At the ωB97M-V/SMD//B3LYP-D4 level, the aqueous cleavage of the Si-O bond of Si(OH)3-OAl(OH)3⁻ (a cluster model of a silicate of Al) by acid hydrolysis with H3O⁺ (3 further explicit waters, etchant at 1 mol/L, associative path) (remark: this method missed its lab check; includes the metal's uptake of water; the metal may hold too few waters; forms with a further bridge, which can be much lower, were left out) shows an electronic energy of the intermediate relative to the separated reactants (adduct) of -39.2 kJ/mol, an electronic energy of the second transition state relative to the separated reactants (Si-O breaks and 2 H transfers) of -14.9 kJ/mol and an electronic energy of the product complex relative to the separated reactants of -80.7 kJ/mol.

According to ωB97M-V/SMD//B3LYP-D4, the aqueous cleavage of the Si-H bond of Si(SiH3)2F-H (a cluster model of silicon) by OH⁻ with N(CH3)4⁺ (3 further explicit waters, etchant at 1 mol/L, its parts already together, associative path) (remark: this method missed its lab check) has an electronic energy of the intermediate relative to the separated reactants (adduct) of -95.3 kJ/mol, an electronic energy of the second transition state relative to the separated reactants (Si-H breaks and 2 H transfers) of -29.4 kJ/mol and an electronic energy of the product complex relative to the separated reactants of -141.3 kJ/mol.